DFT results

Q: What does LAK on r²SCAN geometries give for Ta-doped InGaZnO4 (R3m, 11.1% of Ga sites substituted, 1.4×10²¹ cm⁻³) (crystalline, separate Ga and Zn layers, periodic dopants (q = 0, site sym. m), undoped r2SCAN cell, w/o SOC) (remark: not checked against measurements; another form is close in energy, and other methods may prefer it)?
A: The height of the Fermi level above the conduction band bottom for rigid-band doping of the pure crystal to the same free-electron density is 1.848 eV and the density of states at E_F with the host bands unperturbed and E_F shifted to give the same electron concentration is 3.1e+21 per eV per cm³.

Q: What does LAK on r²SCAN geometries give for GaN (P63mc) with Hf on 2.78% of the Ga sites (1.2×10²¹ cm⁻³) (periodic array of neutral dopants, at the undoped r2SCAN lattice, no spin-orbit coupling) (remark: not checked against measurements)?
A: The E_F − E_C is 1.271 eV.

Task: estimate the TASK on r²SCAN geometries result for Zn2SnO4 (P4122) with Ga replacing 12.5% of the Zn atoms, i.e. 3.1×10²¹ Ga atoms per cm³ (neutral dopant in a periodic supercell, site coordinated by 6 O, undoped r2SCAN lattice parameters, site symmetry 2, without SOC) (remark: not checked against measurements; another form is close in energy, and other methods may prefer it).
Answer: E_F − E_C 1.823 eV

Q: What does TASK on r²SCAN geometries give for GaAlAs2 (space group P-4m2) in which Si replaces 6.25% of the Al atoms (6.8×10²⁰ cm⁻³) (ordered alloy, periodically repeated neutral dopants, lattice constants fixed at the undoped r2SCAN values, no SOC) (remark: not checked against measurements; the sampled k-points may miss some valleys)?
A: The ε_F − ε_c for the undoped host with a jellium background at matched electron concentration is 0.459 eV.

Task: estimate the HSE06 on r²SCAN geometries result for F-43m AlAs containing 6.8×10²⁰ cm⁻³ of Se_As defects (3.12% of As sites) (regularly spaced neutral dopants, constrained to the pristine r2SCAN cell, no SO coupling) (remark: not checked against measurements).
Answer: height of the Fermi level above the conduction band bottom for rigid-band doping of the pure crystal to the same free-electron density 0.337 eV and density of states at E_F with the host bands unperturbed and E_F shifted to give the same electron concentration 3.5e+21 per eV per cm³

Task: estimate the r2SCAN meta-GGA result for Zn2SnO4 (P4122) with Si on 3.12% of the Zn sites (7.7×10²⁰ cm⁻³) (periodic array of neutral dopants, site beside 4 O, at the undoped r2SCAN lattice, site symmetry 2, no spin-orbit coupling) (remark: not checked against measurements; another form is close in energy, and other methods may prefer it).
Answer: E_F − E_C 1.371 eV

Task: estimate the LAK on r²SCAN geometries result for Al-doped wurtzite CdS (P6₃mc) with Al on 1.39% of the Cd sites (2.8×10²⁰ cm⁻³) (periodic impurity array (q = 0), undoped r2SCAN+rVV10 latt. params., w/o SOC) (remark: not checked against measurements).
Answer: E_F − E_C 0.621 eV

Task: estimate the TASK on r²SCAN geometries result for Si3Ge (space group P-4m2) in which Bi replaces 0.521% of the Si atoms (1.9×10²⁰ cm⁻³) (ordered alloy, neutral dopants (periodic supercell), site neighbored by 2 Si and 2 Ge, pristine r2SCAN lattice, site symmetry mm2, spin-orbit coupling excluded) (remark: not checked against measurements; another form is close in energy, and other methods may prefer it).
Answer: height of the Fermi level above the conduction band bottom for rigid-band doping of the pure crystal to the same free-electron density 0.267 eV and density of states at E_F with the host bands unperturbed and E_F shifted to give the same electron concentration 1.8e+21 per eV per cm³

Q: What does r2SCAN meta-GGA give for ZnO (P63mc) with Mo on 1.39% of the Zn sites (5.9×10²⁰ cm⁻³) (periodic array of neutral dopants, at the undoped r2SCAN lattice, site symmetry 3m, no spin-orbit coupling) (remark: not checked against measurements; the Fermi level is uncertain)?
A: The E_F − E_C is 1.199 eV.

Q: What does TASK on r²SCAN geometries give for tin-doped c-BN (F-43m) (Sn on 1.56% of B sites, 1.3×10²¹ Sn atoms per cm³) (regularly spaced neutral dopants, constrained to the pristine r2SCAN cell, no SO coupling) (remark: not checked against measurements)?
A: The ε_F − ε_c for the undoped host with a jellium background at matched electron concentration is 0.510 eV.

Q: What does HSE06 on r²SCAN geometries give for Si3Ge (space group P-4m2) in which Te replaces 3.12% of the Ge atoms (3.8×10²⁰ cm⁻³) (ordered alloy, periodically repeated neutral dopants, lattice constants fixed at the undoped r2SCAN values, no SOC) (remark: not checked against measurements; the sampled k-points may miss some valleys)?
A: The ε_F − ε_c for the undoped host with a jellium background at matched electron concentration is 0.424 eV.

Task: estimate the r2SCAN meta-GGA result for In2O3 (Ia-3) with P on 3.12% of the In sites (9.5×10²⁰ cm⁻³) (periodic array of neutral dopants, site beside 6 O, at the undoped r2SCAN lattice, site symmetry 2, no spin-orbit coupling) (remark: not checked against measurements).
Answer: height of the Fermi level above the conduction band bottom for rigid-band doping of the pure crystal to the same free-electron density 1.691 eV and density of states at E_F with the host bands unperturbed and E_F shifted to give the same electron concentration 2.4e+21 per eV per cm³

Task: estimate the HSE06 on r²SCAN geometries result for wurtzite CdSe (P63mc) with In on 2.78% of the Cd sites (4.9×10²⁰ cm⁻³) (periodic array of neutral dopants, at the undoped r2SCAN+rVV10 lattice, no spin-orbit coupling) (remark: not checked against measurements).
Answer: height of the Fermi level above the conduction band bottom for rigid-band doping of the pure crystal to the same free-electron density 1.107 eV and density of states at E_F with the host bands unperturbed and E_F shifted to give the same electron concentration 1e+21 per eV per cm³

Task: estimate the LAK on r²SCAN geometries result for MgZnO2(Pmc21):Ce_Zn 12.5%, 2.6×10²¹ cm⁻³ (ordered alloy, periodically repeated neutral dopants, lattice constants fixed at the undoped r2SCAN values, no SOC) (remark: not checked against measurements).
Answer: height of the Fermi level above the conduction band bottom for rigid-band doping of the pure crystal to the same free-electron density 1.553 eV and density of states at E_F with the host bands unperturbed and E_F shifted to give the same electron concentration 3.4e+21 per eV per cm³

Task: estimate the HSE06 on r²SCAN geometries result for Sn_Ga-doped α-Ga2O3 (R-3c) at 6.25% Ga-site occupancy (2.6×10^21 cm^-3) (regularly spaced neutral dopants, constrained to the pristine r2SCAN cell, no SO coupling) (remark: not checked against measurements).
Answer: height of the Fermi level above the conduction band bottom for rigid-band doping of the pure crystal to the same free-electron density 1.841 eV and density of states at E_F with the host bands unperturbed and E_F shifted to give the same electron concentration 2.9e+21 per eV per cm³

Task: estimate the r²SCAN on r²SCAN+rVV10 geometries result for 2H-WSe2:Br (P63/mmc, [Br] = 5.0×10²⁰ cm⁻³, 1.56% of Se sites) (layered bulk, neutral dopants in a periodic supercell, undoped r2SCAN+rVV10 lattice parameters, without SOC) (remark: not checked against measurements).
Answer: ε_F − ε_c for the undoped host with a jellium background at matched electron concentration 0.133 eV

Q: What does TASK on r²SCAN geometries give for F-43m InSb containing 2.3×10²⁰ cm⁻³ of Sn_In defects (1.56% of In sites) (periodic impurity array (q = 0), undoped r2SCAN+rVV10 latt. params., w/o SOC) (remark: not checked against measurements; the sampled k-points may miss some valleys)?
A: The E_F − E_C is 0.924 eV.

Task: estimate the r2SCAN meta-GGA result for GaAs (F-43m) with Zr on 1.56% of the Ga sites (3.4×10²⁰ cm⁻³) (periodic array of neutral dopants, at the undoped r2SCAN lattice, no spin-orbit coupling) (remark: not checked against measurements; dopant states pin the Fermi level, so the carrier count is an estimate).
Answer: height of the Fermi level above the conduction band bottom for rigid-band doping of the pure crystal to the same free-electron density 0.179 eV and density of states at E_F with the host bands unperturbed and E_F shifted to give the same electron concentration 7.7e+19 per eV per cm³

Q: What does r2SCAN meta-GGA give for α-Ga2O3 (R-3c) with F on 1.04% of the O sites (6.5×10²⁰ cm⁻³) (periodic array of neutral dopants, at the undoped r2SCAN lattice, no spin-orbit coupling) (remark: not checked against measurements)?
A: The ε_F − ε_c for the undoped host with a jellium background at matched electron concentration is 0.885 eV.

Q: What does HSE06 on r²SCAN geometries give for MgZnO2(Pmc21):Cl_O 3.12%, 1.3×10²¹ cm⁻³ (ordered alloy, periodic array of neutral dopants, site beside 2 Mg and 2 Zn, at the undoped r2SCAN lattice, site symmetry m, no spin-orbit coupling) (remark: not checked against measurements; another form is close in energy, and other methods may prefer it)?
A: The E_F − E_C is 1.119 eV.

Task: estimate the TASK on r²SCAN geometries result for Zn2SnO4 (P4122) with Ta replacing 25% of the Sn atoms, i.e. 3.1×10²¹ Ta atoms per cm³ (regularly spaced neutral dopants, constrained to the pristine r2SCAN cell, no SO coupling) (remark: not checked against measurements; the band is ill-defined, so it's taken as rigid; the Fermi level is uncertain; dopant states pin the Fermi level, so the carrier count is an estimate).
Answer: E_F − E_C 1.490 eV

Task: estimate the TASK on r²SCAN geometries result for Zn2SnO4 (P4122) with W replacing 12.5% of the Zn atoms, i.e. 3.1×10²¹ W atoms per cm³ (neutral dopant in a periodic supercell, site coordinated by 6 O, undoped r2SCAN lattice parameters, site symmetry 2, without SOC) (remark: not checked against measurements).
Answer: ε_F − ε_c for the undoped host with a jellium background at matched electron concentration 1.843 eV

Q: What does r2SCAN meta-GGA give for F-43m BP containing 6.7×10²⁰ cm⁻³ of Te_P defects (1.56% of P sites) (regularly spaced neutral dopants, constrained to the pristine r2SCAN cell, no SO coupling) (remark: not checked against measurements)?
A: The E_F − E_C is 0.192 eV.

Q: What does HSE06 on r²SCAN geometries give for heavily tellurium-doped BAs (F-43m, 1.1×10²¹ dopant atoms/cm³ on 3.12% of the arsenic sites) (regularly spaced neutral dopants, constrained to the pristine r2SCAN cell, no SO coupling) (remark: not checked against measurements)?
A: The E_F − E_C is 0.301 eV.

Q: What does r2SCAN meta-GGA give for F-43m BAs containing 5.7×10²⁰ cm⁻³ of Sn_B defects (1.56% of B sites) (regularly spaced neutral dopants, constrained to the pristine r2SCAN cell, no SO coupling) (remark: not checked against measurements)?
A: The ε_F − ε_c for the undoped host with a jellium background at matched electron concentration is 0.199 eV.

Q: What does LAK on r²SCAN geometries give for F-43m ZnTe containing 2.8×10²⁰ cm⁻³ of Al_Zn defects (1.56% of Zn sites) (periodic impurity array (q = 0), undoped r2SCAN+rVV10 latt. params., w/o SOC) (remark: not checked against measurements; the sampled k-points may miss some valleys)?
A: The E_F − E_C is 0.404 eV.

Q: What does r2SCAN meta-GGA give for heavily tin-doped AlP (F-43m, 1.5×10²¹ dopant atoms/cm³ on 6.25% of the aluminum sites) (regularly spaced neutral dopants, constrained to the pristine r2SCAN cell, no SO coupling) (remark: not checked against measurements)?
A: The height of the Fermi level above the conduction band bottom for rigid-band doping of the pure crystal to the same free-electron density is 0.517 eV and the density of states at E_F with the host bands unperturbed and E_F shifted to give the same electron concentration is 5.4e+21 per eV per cm³.